Formula & Symmetry & System & Functional & Remark & Result \\
\hline
reaction (CH₃)₃CNH₂* → CH₃C(CH₂)(CH₃)NH₂* + H* on Mo(110) with 1.1 toluene per nm² preadsorbed & - & cell cross-section 1.75 nm^2 & harmonic transition-state theory on rev-vdW-DF2 & this method missed its lab check on clean surfaces' barriers; any barrier to entering the layer is left out; may be too fast, as any rise to the separated fragments isn't counted & common logarithm of the reaction probability per surface collision from the gas phase at 300 °C, layer blocking not included -0.1 \\
chlorinated α-Al2O3(0001), with 5.1 terminal Cl and 5.1 bridging OH per nm² & - & reaction O-H* + AlCl3 → O-AlCl2* + HCl (first ligand exchange), 1.37 nm² cell & rev-vdW-DF2//r2SCAN+rVV10 & r2SCAN+rVV10 missed its lab check on barriers; a higher saddle may lie on the way & intrinsic activation energy (adsorbed state to transition state) 1.61 eV; energy of the transition state with respect to the infinitely separated reactants 0.95 eV; ΔE‡_rev (adsorbed products → TS) 1.32 eV; overall energy barrier including desorption (largest rise from any state to a subsequent one) 1.61 eV \\
thermal ALD of IrSi on Si-terminated IrSi(011) (axes b < a < c) from Ir(EtCp)(cod), then Si2Cl6, then H2 & - & doses: 10 Pa for 2 s then 100 Pa for 10 s then 100 Pa for 10 s, with 5 s purges, cod: 1,5-cyclooctadiene & a mean-field microkinetic model on rev-vdW-DF2 (worse than guessing on published processes) & this model missed its lab check; growth from the precursor alone may be false; the model has no sink for the precursor's carbon, so any that stays limits growth; no growth of IrSi, with solid C favoured; that may be false, as this functional puts deposition too far uphill & net number of Si atoms deposited per unit area per cycle at 300 °C 0.00 atoms/nm² \\
α-quartz GeO2 & P3121 & interstitial Ni & r2SCAN with HSE06 band edges & a lower state may be missing; an unsure finite-size correction; such peaks were too low in GaN & emission peak energy for radiative hole capture in charge state +1 1.70 eV \\
Ta₄N₃ & I4/mmm & interstitial nickel (Niᵢ) diffusion, ordered-vacancy NaCl-type structure & HSE06 on r2SCAN geometries & not checked against measurements; a lower path may be missing; a hybrid on so coarse a k-mesh is unreliable in a metal & Em in the (001) plane 4.35 eV \\
(0001)-oriented β-Si₃N₄ with 6.0 NH₂ and 6.0 NH surface species per nm² & - & band of the rock of NH2 bonded to Si (the lower in wavenumber of 2 such; one mode per cell) at the reacting site after the step N-MoF5* + NH3 → N-MoF4(NH2)* + HF (earlier: MoF6 binds at N-H and loses F as HF; one surface proton had also moved), supercell cross-section 1.5 nm² & r2SCAN+rVV10 & not checked against measurements; the product may have lower forms & IR intensity per cell with the field normal to the surface 0.4 km/mol \\
slab model of the monoclinic HfO₂ (100) surface (P21/c, free-standing, 6 cation layers) & - & 2 N substituted for 3 O, 1× per 27 Å² surface cell on each side & r2SCAN on r2SCAN+rVV10 geometries & not checked against measurements & absolute value of the vacuum-level discontinuity across the film 0.00 eV \\
a-InGaZnO (In:Ga:Zn = 1:2:1) & - & O atom (bonded to 2 Ga and 1 Zn; 3.03 Å from the defect) at an O vacancy holding one H (charge +1; as H on metal; the missing O was bonded to 1 In, 1 Ga and 1 Zn; nearest metals Zn at 2.0 Å, Ga at 2.0 Å, In at 2.9 Å, Ga at 3.1 Å and Ga at 3.2 Å) & LAK on r2SCAN geometries & such values missed their lab check; a learned potential made the glass & ¹⁷O quadrupolar coupling constant C_Q 4.52 MHz \\
As dangling bond (backed by one Al, one Ga and one In) with Se in place of the As near the interface of Al2O3 on As-terminated In0.5Ga0.5As(001) & - & 1.1 Å deep in In₀.₅Ga₀.₅As, interface 1, top As-terminated In₀.₅Ga₀.₅As(001)/Al₂O₃ interface & r2SCAN & one site in one model; shallow levels aren't counted & thermodynamically stable charge state for all Fermi levels in the In₀.₅Ga₀.₅As gap 0.00 e \\
OsSi & Pm-3m & free-standing 0.76 nm thick (111) film, 9 atomic layers, both faces Si-terminated & r2SCAN & not checked against measurements & energy per atom relative to the bulk crystal at 0 K (excess atoms referenced to diamond-structure Si) 0.324 eV per atom; nominal-area surface energy γ (0 K, excess atoms at the chemical potential of bulk Si in the diamond structure) 1.56 J/m^2 \\
Ge & Fd-3m & interstitial Cl at the Lomer edge dislocation, Burgers vector 1/2⟨110⟩, line along ⟨110⟩, glide plane (001), core structure: 5/7 ring, one defect per 16.1 Å of line & r2SCAN & the crystal between the cell's cores is strongly sheared & nearest-neighbor distance of Cl at the dislocation core, charge state +1 2.34 Å; Löwdin atomic charge of Cl at the dislocation core (defect charge state +1) -0.14 e; distance of the lowest-energy site from the dislocation core centre, charge state +1 1.6 Å; excess Voronoi volume of its most stable site in the clean dislocation core, for charge state +1 11.1 % \\
amorphous In-Ga oxide (In:Ga = 1:2) & - & O atom (bonded to 2 In and 1 Ga; 2.64 Å from the defect) at interstitial H (charge +1; as a hydroxyl; nearest metals Ga at 2.5 Å, Ga at 2.7 Å, Ga at 2.7 Å, In at 2.7 Å and Ga at 3.3 Å) & HSE06 on r2SCAN geometries & such values missed their lab check; a learned potential made the glass & ¹⁷O quadrupolar coupling constant C_Q 6.00 MHz \\
Os & P6₃/mmc & vacancy-mediated migration of chromium, Os-site substitutional–vacancy pair, vacancy also on the Os site & optB86b-vdW on r2SCAN geometries & the same calculation in r2SCAN missed its lab check on differences between solutes & Ea for diffusion, equilibrium cv 6.25 eV; Ea for diffusion at constant cv 2.94 eV \\
bixbyite In₂O₃ & Ia3̄ & zinc at the indium position (Zn(In)), C2-symmetric In site, neutral, 1 unpaired electron & HSE06 (partly with r2SCAN force constants) + T-matrix and Boltzmann transport & the same calculation in r2SCAN missed its lab check; leaves out scattering by the defect's spin or reorientation; the change in the bonds probably reaches beyond the atoms calculated & κL at room temperature with 1 × 10¹⁷ defects/cm³ 12.8 W/m-K; lattice thermal conductivity at room temperature for a defect concentration of 1 × 10¹⁸ cm⁻³ 12.7 W/m-K; lattice thermal conductivity at room temperature for a defect concentration of 1 × 10¹⁹ cm⁻³ 12.4 W/m-K; phononic thermal conductivity at room temperature with 1 × 10²⁰ defects per cubic centimeter 10.4 W/m-K; lattice thermal conductivity (LTC) with 1 × 10^21 defects/cm^3 at room temperature 5.91 W/m-K \\
Ti₂AlN & P6₃/mmc & MAX phase, shear system (101̄0)[1̄21̄0], all other stress components held at zero & r2SCAN & - & strain perpendicular to the slip plane at a shear strain of 1.4% 0.0 %; strain perpendicular to the slip plane at a shear strain of 3.5% 0.1 %; strain perpendicular to the slip plane at a shear strain of 7% 0.4 %; strain perpendicular to the slip plane at a shear strain of 10.5% 0.9 %; strain perpendicular to the slip plane at a shear strain of 14% 1.6 %; strain perpendicular to the slip plane at a shear strain of 17.5% 2.3 % \\
bare, distorted (100) surface of cubic TaN & - & C atom (bonded to 3 H and N; one of 8 alike) of intact adsorbed Hf(NMe2)4, surface concentration Γ = 0.65 nm⁻² & PBEsol ΔSCF on r2SCAN+rVV10 geometries & its lab check passed, but had no case like this; the thin slab distorts; the surface is metastable, as it has a lower form; the slab is probably too thin, so it may be 0.4 eV off; the hole is probably overscreened in this small cell; a charge-transfer final state, so the main line may lie higher & C 1s binding energy (referenced to the Fermi level, calibrated to one measured line) 286.98 eV \\